Calculated properties

1. Cu3In (space group P-3m1), at 2 GPa: LDA (remark: doubtful) average DOS within approximately ±0.2 eV of the Fermi level 0.306 states/eV per atom